At the HSE06 level, Sr₆Sn₂NF in Fm3̄m, #225 shows a computed min. direct gap of 0.32 eV, a computed E_g^SOC of 0.19 eV and a computed lowest direct bandgap including spin-orbit interaction of 0.19 eV. According to HSE06, the copper iridium fluoride CuIrF₆ in P1̄, #2 has a magnitude of the largest Cu magnetic moment within atomic spheres of 0.84 Bohr magnetons and a magnitude of the largest Ir magnetic moment within atomic spheres of 0.54 Bohr magnetons. At the r2SCAN level, the bismuth scandium ruthenium oxide BiSc₂RuO₈ in Cmmm, #65 shows a computed bandgap energy of 0.34 eV. At the r2SCAN level, the barium strontium aluminum germanide Ba₂SrAl₂Ge₂ in Immm, #71 (remark: metallic, and in good metals electrons carry most of the heat) shows a bulk modulus divided by modulus of rigidity of 1.53, a longitudinal sound velocity v_L of 3.96 km s⁻¹, a speed of sound (transverse waves) of 2.34 km s⁻¹, a mean acoustic wave velocity of 2.59 km s⁻¹, a Debye temperature of 246 K and a κ_ph,min of 0.49 W m-1 K-1. According to r2SCAN, the lithium barium rhodium oxide LiBa₃RhO₆ in C2/c, #15 has a m(Rh) of 0.92 Bohr magnetons. According to HSE06, C₅H₂F₄N₂ in P2₁/c, #14 has a computed bandgap energy of 4.92 eV. At the r2SCAN level, intermetallic ScCoAl₅ in P4/mmm, #123 shows an elastic stiffness constant C11 of 228 GPa, an elastic stiffness constant C12 of 41.7 GPa, an elastic stiffness constant C13 of 54.1 GPa, an elastic stiffness constant C33 of 222 GPa, an elastic stiffness constant C44 of 81.0 GPa and an elastic stiffness constant C66 of 71.0 GPa. At the r²SCAN+rVV10 level, the lanthanum zinc gallium selenide La₃ZnGaSe₇ in P6₃, #173 shows a valence-band separation E_v1 − E_v2 of 0.07 eV.